{"compound": "TiAl3", "space_group": "I4/mmm, tetragonal", "system": "O at a vacancy trap on the Al sublattice, energetically preferred Al site, 2 Al and 2 Ti in the coordination shell of O", "method": "r2SCAN meta-GGA", "remark": "rough, from a coarse k-mesh", "relaxation volume [Å³]": 1.7}
{"compound": "Ru2Al3", "space_group": "I4/mmm, tetragonal", "system": "O interstitial, another low-energy site, O with 2 Al and 4 Ru neighbors, 1.54 Å from the nearest ideal Al lattice position", "method": "r2SCAN meta-GGA", "remark": "rough, from a coarse k-mesh", "relaxation volume [Å³]": 7.5}
{"compound": "monoclinic Ga2O3", "system": "Cl–Li defect pair (Cl_O–Li_Ga), ground-state configuration in each charge state", "method": "r2SCAN meta-GGA", "remark": "not checked against measurements", "relaxation volume (charge +1, Fermi level at the valence band top) [Å³]": 10.4, "relaxation volume (charge +1, Fermi level at the conduction band bottom) [Å³]": 17.7}
{"compound": "Ta", "space_group": "Im-3m", "system": "Mo on Ta's site next to a vacancy of Ta, in the lowest form on its migration path", "method": "r2SCAN meta-GGA", "remark": "the same calculation in PBEsol missed its lab check", "relaxation volume [Å³]": -10.8}